[PBE] TiWAl₆ in P4/mmm, #123, neutral Ti vacancy, 32-atom supercell, elemental reference states: defect formation enthalpy ΔH_f = 2.70 eV